Computed values

r2SCAN meta-GGA predicts that monoclinic RbYTe2O8 (C2/c) has an electron occupation of the 4p subshell per rubidium atom of 6.0, a mean energy of the filled rubidium 4p states measured from the valence band edge of -7.78 eV, an electron occupation of the 4d subshell per yttrium atom of 1.1, a mean energy of the filled yttrium 4d states measured from the valence band edge of -2.69 eV, an electron occupation of the 5s subshell per tellurium atom of 0.7 and a mean energy of the filled tellurium 5s states measured from the valence band edge of -9.40 eV.
r2SCAN meta-GGA predicts that tetragonal Sc4CO2N (I4/mmm) has an electron occupation of the 2p subshell per nitrogen atom of 4.3 and an EF-referenced center of mass of the occupied N 2p partial DOS of -4.05 eV.
r2SCAN meta-GGA predicts that orthorhombic PdAg3 (Pmmn) has an electron occupation of the 4d subshell per palladium atom of 9.6, an EF-referenced center of mass of the occupied Pd 4d partial DOS of -2.09 eV, an electron occupation of the 4d subshell per silver atom of 9.9 and an EF-referenced center of mass of the occupied Ag 4d partial DOS of -4.55 eV.
r2SCAN meta-GGA predicts that tetragonal TaFeRh2 (P4/mmm) has an electron occupation of the 5d subshell per tantalum atom of 3.8, an EF-referenced center of mass of the occupied Ta 5d partial DOS of -3.31 eV, an electron occupation of the 3d subshell per iron atom of 6.6, an EF-referenced center of mass of the occupied Fe 3d partial DOS of -2.82 eV, an electron occupation of the 4d subshell per rhodium atom of 8.3 and an EF-referenced center of mass of the occupied Rh 4d partial DOS of -3.11 eV.
r²SCAN+rVV10 predicts that triclinic C18H20Ag2N8 (P-1) has an electron occupation of the 4d subshell per silver atom of 9.7, a mean energy of the filled silver 4d states measured from the valence band edge of -2.59 eV, an electron occupation of the 2p subshell per carbon atom of 2.7, a mean energy of the filled carbon 2p states measured from the valence band edge of -4.63 eV, an electron occupation of the 2p subshell per nitrogen atom of 3.6 and a mean energy of the filled nitrogen 2p states measured from the valence band edge of -3.87 eV.
r2SCAN meta-GGA gives tetragonal Zr6Sn2O (P4/mnc) an electron occupation of the 4d subshell per zirconium atom of 3.1, an EF-referenced center of mass of the occupied Zr 4d partial DOS of -1.63 eV, an electron occupation of the 5s subshell per tin atom of 1.3, an EF-referenced center of mass of the occupied Sn 5s partial DOS of -8.20 eV, an electron occupation of the 5p subshell per tin atom of 3.0 and an EF-referenced center of mass of the occupied Sn 5p partial DOS of -3.03 eV.
r2SCAN meta-GGA gives orthorhombic La2Fe5Si4 (Fmmm) an electron occupation of the 3p subshell per silicon atom of 3.1 and an EF-referenced center of mass of the occupied Si 3p partial DOS of -3.31 eV.
r2SCAN meta-GGA gives cubic Ti2IrCu (Fm-3m) an electron occupation of the 3d subshell per titanium atom of 2.9, an EF-referenced center of mass of the occupied Ti 3d partial DOS of -2.47 eV, an electron occupation of the 5d subshell per iridium atom of 7.9, an EF-referenced center of mass of the occupied Ir 5d partial DOS of -3.87 eV, an electron occupation of the 3d subshell per copper atom of 9.7 and an EF-referenced center of mass of the occupied Cu 3d partial DOS of -3.53 eV.
r2SCAN meta-GGA gives monoclinic KPb2IO6 (P2_1/c) an electron occupation of the 3p subshell per potassium atom of 6.0, a mean energy of the filled potassium 3p states measured from the valence band edge of -11.81 eV, an electron occupation of the 6s subshell per lead atom of 1.8, a mean energy of the filled lead 6s states measured from the valence band edge of -5.35 eV, an electron occupation of the 6p subshell per lead atom of 1.0 and a mean energy of the filled lead 6p states measured from the valence band edge of -2.69 eV.
r²SCAN+U gives MgAl4VO8 (R3m) an electron occupation of the 3p subshell per aluminum atom of 0.7, a mean energy of the filled aluminum 3p states measured from the valence band edge of -7.37 eV, an electron occupation of the 3d subshell per vanadium atom of 3.6, a mean energy of the filled vanadium 3d states measured from the valence band edge of -1.03 eV, an electron occupation of the 2p subshell per oxygen atom of 5.2 and a mean energy of the filled oxygen 2p states measured from the valence band edge of -6.15 eV.
r²SCAN+U gives CrCmTeO6 (P-31c) an electron occupation of the 5s subshell per tellurium atom of 0.7, a mean energy of the filled tellurium 5s states measured from the valence band edge of -9.88 eV, an electron occupation of the 5p subshell per tellurium atom of 1.2, a mean energy of the filled tellurium 5p states measured from the valence band edge of -6.09 eV, an electron occupation of the 2p subshell per oxygen atom of 5.0 and a mean energy of the filled oxygen 2p states measured from the valence band edge of -3.22 eV.
r²SCAN+U gives monoclinic KLiCeBr5 (C2/c) an electron occupation of the 3p subshell per potassium atom of 6.0, a mean energy of the filled potassium 3p states measured from the valence band edge of -13.09 eV, an electron occupation of the 5d subshell per cerium atom of 1.6, an electron occupation of the 4f subshell per cerium atom of 1.2, a mean energy of the filled cerium 4f states measured from the valence band edge of -0.13 eV and an electron occupation of the 4p subshell per bromine atom of 5.5.